We ran HSE06 hybrid DFT on RbY2TlS4 [P-6m2] and found that its ΔH_f is -1.88 eV/atom.

When CdGaSn2 [P4/mmm] is calculated with DFT (PBEsol), the G_H is 3.74 GPa, the isotropic Young's modulus in the Voigt–Reuss–Hill (VRH) scheme is 10.99 GPa, the C11 is 63.10 GPa, the C12 is 57.91 GPa, the C13 is 51.04 GPa and the C33 is 61.51 GPa.

We ran DFT (PBEsol) on ordered HgS0.25Te0.75 [Amm2] and found that its ΔH_f is -0.13 eV/atom.

We ran optB86b-vdW on Hf2CSn [R-3m] and found that its electronic DOS in a window of about ±0.2 eV centered on the Fermi energy is 0.475 states/eV per atom and its Fermi velocity averaged over the Fermi surface is 5.353 10⁵ m/s.

We ran PBE0 on NiPdAg2O4 [P2/m] (+2% (001) biaxial strain) and found that its volume is 12.8 Å³ per atom.

When WRu3Al2 [P4/mmm] (-1% (100) biaxial strain) is calculated with r2SCAN meta-GGA, the lattice parameter c is 9.022 Å, the ρ is 10.95 g/cm3, the average distance from each atom to its closest neighbor is 2.591 Å, the min. Al–1NN distance is 2.551 Å, the distance from Al to its farthest first-shell neighbor is 3.112 Å and the ε_zz (z normal to the (100) plane) is 1.048 %.

We ran r2SCAN-L on BaPt4Cd [F-43m] (under biaxial strain of +2% in the (001) plane, other dimensions fixed) and found that its calculated band gap is 0.00 eV.

We ran vdW-DF2 on GaB2N2P [I-4m2] and found that its hole effective mass (harmonic mean over directions) is 0.401 mₑ, its G_H is 96.98 GPa, its isotropic Young's modulus in the Voigt–Reuss–Hill (VRH) scheme is 246.5 GPa, its C11 is 392.1 GPa and its C12 is 27.12 GPa.

When SrAuSi3 [I4mm] is calculated with DFT-LDA, the volume is 18.7 Å³ per atom.

We ran HSE12s on CaSc2Pt3 [P4/mmm] and found that its volume is 19.0 Å³ per atom.

We ran r2SCAN+D3(BJ)-ATM on CsLaS2O8 [P-3m1] and found that its ΔH_f is -2.28 eV/atom.

We ran MACE-MPA-0 (machine-learned potential) on Pd2Si [Fm-3m] (remark: without LO-TO splitting) and found that its maximum zone-center phonon frequency (no LO-TO splitting) is 293 cm^-1.

We ran SCAN+rVV10 on LiAlS2 [P-3m1] and found that its hole effective mass (harmonic mean over directions) is 0.695 mₑ.

When ZrMoS4 [Pm] (+1.5% (001) biaxial strain) is calculated with TASK, the electronic DOS in a window of about ±0.2 eV centered on the Fermi energy is 0.509 states/eV per atom.

When ordered In0.4Al0.6As0.6P0.4 [Imm2] is calculated with HSE06 hybrid DFT, the calculated band gap is 1.91 eV.

When Au2AgSb2Sn [P-4m2] is calculated with DFT (PBEsol), the calculated band gap is 0.00 eV.

When NaScS2 [P-3m1] is calculated with DFT (PBEsol), the effective mass of electrons is 0.87 mₑ.

When ordered Hg0.8Zn0.2Se0.4Te0.6 [R3m] (-1% (11-20) biaxial strain) is calculated with r2SCAN meta-GGA, the volume is 31.4 Å³ per atom.

We ran HSE06 hybrid DFT on ordered WSe0.25Te1.75 [Cm] (-0.8% axial strain in the [001] direction) and found that its calculated E_g (direct) is 1.302 eV.

We ran DFT (PBEsol) on ordered Ba0.5Ca0.5NbB4 [Immm] and found that its frequency of the lowest Γ-point optical mode (negative values denote imaginary frequencies) is 116.1 cm^-1.

When Sr2BaIn [P4mm] (keeping the Sr2BaAl lattice) is calculated with r2SCAN+SOC, the electronic DOS in a window of about ±0.2 eV centered on the Fermi energy is 0.765 states/eV per atom and the Fermi velocity averaged over the Fermi surface is 3.209 10⁵ m/s.

We ran HSE06 hybrid DFT on Li3Ga [Fm-3m] (-1.2% (110) biaxial strain) and found that its calculated band gap is 0.00 eV.

When BaCu2O2 [I41/amd] is calculated with rSCAN, the calculated band gap is 1.55 eV.

When CuIn4 [Pm-3m] is calculated with PET-OMat-S (machine-learned potential), the compression modulus is 36 GPa.